Calculated properties

clean W(110), reaction Hf(NMe2)4 → C8H23HfN4* + H* (by C-H scission; Hf(NMe2)4 = tetrakis(dimethylamido)hafnium) at a full inhibitor layer of CF3COOH (bound by CF3COOH → C2OF3* + O* + ½ H2; 3.4 per nm²), less one molecule per cell,, 1.48 nm² cell by optB88-vdW//r2SCAN+rVV10 (remark: not checked against measurements; a product has no bond to the surface, and might desorb) => adsorbed-product state energy with respect to the isolated reactants -2.00 eV
amorphous SiO<sub>2</sub> with a methylated surface, used as a model of SiOCH, having 2.8 Si-CH<sub>3</sub> and 1.4 OH per square nanometer, reaction O-H* + Ru(dmpd)2 → O-Ru(dmpd)* + Hdmpd (Ru(dmpd)2 = bis(2,4-dimethylpentadienyl)ruthenium), 1.45 nm² cell by r2SCAN+rVV10 (remark: not checked against measurements; one patch of a glass that a learned potential made; the slab may have a lower form) => adsorbed-product state energy with respect to the isolated reactants -0.63 eV, overall energy change of reaction from isolated reactants to isolated products 1.01 eV, reaction energy for desorption of the gaseous product 1.65 eV
CH<sub>3</sub>CH<sub>2</sub>I(ads) → CH<sub>2</sub>CH<sub>2</sub>I(ads) + H(ads) on the Mo(110) surface by rev-vdW-DF2 (remark: not checked against measurements) => reaction energy E<sub>rxn</sub>, non-interacting separate adsorbates 0.33 eV
reaction AlCpCl2* → AlCpCl* + Cl* on Al/Rh-terminated RhAl(110) by r2SCAN+rVV10//rev-vdW-DF2 (remark: this method puts whole depositions too far uphill) => reaction energy E<sub>rxn</sub>, non-interacting separate adsorbates -0.11 eV
elementary step Ru(CH<sub>2</sub>CHCH<sub>2</sub>)<sub>2</sub>* + H* → Ru(CH<sub>2</sub>CHCH<sub>2</sub>)* + CH<sub>3</sub>CHCH<sub>2</sub>* on Ru(0001) by optB88-vdW//rev-vdW-DF2 (remark: this method puts whole depositions too far uphill) => reaction energy E<sub>rxn</sub>, non-interacting separate adsorbates 0.08 eV
the reaction CH3C(N)NH* → CH3C(N)N* + H* on Al/Co-terminated CoAl(110) by rev-vdW-DF2 (remark: not checked against measurements) => reaction energy E<sub>rxn</sub>, non-interacting separate adsorbates -0.29 eV
amorphous Si3N4 with 4.3 NH2 and 4.3 NH per nm², reaction FC6H4NH2 → C6H5FN* + H* (by N-H scission, opening one of the surface's Si-N bonds), 1.16 nm² cell by HSE06-D3(BJ)//r2SCAN+rVV10 (remark: not checked against measurements; its edge-sharing tetrahedra may be unusually reactive; one patch of a glass that a learned potential made; the slab has a lower form) => adsorbed-product state energy with respect to the isolated reactants -0.83 eV
H transfer from adsorbed SiHCl to the Ni/Si-terminated NiSi(010) surface (unit cell with b < a < c) to give SiCl* and H* by rev-vdW-DF2 (remark: not checked against measurements) => reaction energy E<sub>rxn</sub>, non-interacting separate adsorbates -0.30 eV